Calculated properties

La4CoRu3Si4 (space group P-4m2) by r2SCAN meta-GGA -> mean net atomic charge of La from Bader analysis 1.24 e, mean net atomic charge of Co from Bader analysis -0.44 e, mean net atomic charge of Ru from Bader analysis -1.05 e, mean net atomic charge of Si from Bader analysis -0.34 e
Zr4GeSb (space group P4/mcc) by r2SCAN meta-GGA -> mean net atomic charge of Zr from Bader analysis 0.78 e, mean net atomic charge of Ge from Bader analysis -1.70 e, mean net atomic charge of Sb from Bader analysis -1.42 e
Ti5Rh4Cu (space group P4/mmm) by r2SCAN meta-GGA -> normalized volume derivative of the magnetic moment, (V/M)(dM/dV) 7.26, bulk modulus B 183 GPa
Zr2Pt2Zn15 (space group R-3m) by r2SCAN meta-GGA -> Zn–Zn nearest-neighbor distance 2.47 Å, distance between the nearest platinum and zinc atoms 2.61 Å, distance between the nearest zirconium and platinum atoms 2.86 Å
Zr2ZnGa (space group P4/mmm) by r2SCAN meta-GGA -> ε″ (interband, 3 eV) 16, ε″ (interband, 5 eV) 8.6
HfRh4Al3 (space group R-3m) by r2SCAN meta-GGA -> L* 73, a* -2, b* 7, CIELAB chroma 8
NiRh3Pt (space group C2/m) by r2SCAN meta-GGA -> nickel 3d density of states at the Fermi energy per eV per nickel atom 1.34, rhodium 4d density of states at the Fermi energy per eV per rhodium atom 1.38, platinum 5d density of states at the Fermi energy per eV per platinum atom 0.80
Bi2CuPdO6 (space group P21/c) by r2SCAN+U -> Weiss temperature -42 K
Sr2RhPdGa4 (space group Amm2) by r2SCAN meta-GGA -> optical dielectric constant (real part, 633 nm) -7.7, imaginary part of the dielectric function at 633 nm 10
Ba6PSe2Cl3 (space group C2/m) by r2SCAN+rVV10 -> reflectance at 450 nm 13 %, reflectance at 550 nm 11 %, reflectance at 633 nm 4 %, reflectance at 650 nm 3 %
CoAgSn4 (space group C2/c) by r2SCAN meta-GGA -> number of electrons in occupied 5p states per Sn atom 2.5, occupied Sn 5p band center relative to the Fermi level -3.35 eV
CaSnSe2F (space group P4/nmm) by r2SCAN+rVV10 -> plasma energy ħω_p 4.14 eV, square root of the mean-square Fermi velocity 10.9 ×10⁵ m/s, ρλ 31.5 ×10⁻¹⁶ Ω m², minimum plasma frequency 0.13 eV, largest intraband plasma frequency 5.07 eV, resistivity–mean free path product along the best axis 21.0 ×10⁻¹⁶ Ω m²
Ti3Nb2Mo (space group P21/m) by r2SCAN meta-GGA -> reflectance dip wavelength 390 nm, reflectivity at the dip 51 %
SrFeSbO5 (space group C2/c) by r2SCAN+U -> largest sphere-integrated spin magnetic moment 3.79 μB
Rb3LiTl2I6 (space group C2/m) by r2SCAN+rVV10 -> energy above the ground-state hull 45 meV/atom, cohesive energy per atom 2.75 eV/atom, theoretical density 4.67 g/cm3, E_form (SOC) -1.249 eV/atom
La4SnTeSe2 (space group Imma) by HSE06 hybrid DFT -> computed band gap including spin-orbit coupling 0.00 eV
C8H10CoN4O6S2 (space group P-1) by r2SCAN+rVV10 -> ∂Eg/∂p -5.9 meV/GPa, computed bandgap volume deformation potential αV 0.17 eV, computed aV (lowest direct gap) 0.07 eV, normalized volume derivative of the magnetic moment, (V/M)(dM/dV) -0.02, bulk modulus B 29.4 GPa
La2WMoC3 (space group Cm) by r2SCAN meta-GGA -> bulk modulus K 138 GPa
NaCdInCl6 (space group P-31c) by r2SCAN+rVV10 -> density of states effective mass for electrons 0.50 m_e, effective density of states in the conduction band at 300 K 8.8e+18 per cm³, energy of the next conduction band above the lowest one 0.46 eV, hole effective mass 7.7 m_e, m*_DOS,h 16 m_e, effective density of states in the valence band at 300 K 1.6e+21 per cm³
AgZr3S6 (space group R-3) by r2SCAN meta-GGA -> mean net atomic charge of Ag from Bader analysis 0.53 e, mean net atomic charge of Zr from Bader analysis 2.10 e, mean net atomic charge of S from Bader analysis -1.14 e
Cu2MnHfS4 (space group I-42m) by r2SCAN meta-GGA -> mean Mn spin magnetic moment including the spin polarization it induces 5 μB
Ba12Pt2Ag5 (space group C2/m) by r2SCAN meta-GGA -> computed band gap including spin-orbit coupling 0.00 eV
NaMgPO4 (space group Pnma) by r2SCAN meta-GGA -> number of electrons in occupied 3p states per P atom 1.0, VBM-referenced center of mass of the occupied P 3p partial DOS -4.78 eV, number of electrons in occupied 2p states per O atom 5.2, VBM-referenced center of mass of the occupied O 2p partial DOS -2.48 eV
CsRbCa2Sb2 (space group P4mm) by r2SCAN+rVV10 -> mean net atomic charge of Cs from Bader analysis 0.68 e, mean net atomic charge of Rb from Bader analysis 0.75 e, mean net atomic charge of Ca from Bader analysis 1.37 e, mean net atomic charge of Sb from Bader analysis -2.08 e
C10H12CuN6S2 (space group P21/c) by r2SCAN+rVV10 -> effective electron mass m*e (∥ [10−1]) 8.0 m_e
K2SnP2O7 (space group P21/c) by HSE06 hybrid DFT -> computed band gap 5.33 eV
Li2B10H10 (space group P6422) by r2SCAN shifted to the HSE06 gap -> absorption threshold for vertical transitions at α = 1 μm⁻¹ 6.10 eV, computed absorption onset relative to the band gap 0.09 eV, absorption threshold for vertical transitions at α = 10 μm⁻¹ 6.19 eV, optical absorption coefficient for vertical transitions at a wavelength of 589 nm 0.00 per μm, ideal solar conversion efficiency of a 0.5 micron thick PV cell without phonon-assisted absorption 0.0 %
LiAcHf2N4 (space group Cmcm) by r2SCAN meta-GGA -> energy offset between the first and second valence bands 0.02 eV
CsCuAs (space group C2/m) by r2SCAN+rVV10 -> cell volume per atom 30.4 A^3/atom
Cs5In(P2Se6)2 (space group P42/m) by r2SCAN+rVV10 shifted to the HSE06 gap -> n(E ⊥ c) at 589 nm 2.39, c-axis refractive index at 589 nm 2.44
Mg2SnNb2O8 (space group C2/c) by HSE06 hybrid DFT -> computed lowest direct bandgap 3.44 eV, computed band gap including spin-orbit coupling 3.39 eV, computed direct band gap with SOC 3.43 eV
Y2CuAl3 (space group Cm) by r2SCAN meta-GGA -> modulus of rigidity (G) 56.5 GPa, elastic modulus (E) 138 GPa, lateral contraction ratio ν 0.22, theoretical density 4.40 g/cm3, bulk modulus B 81.4 GPa, universal elastic anisotropy (AU) 0.20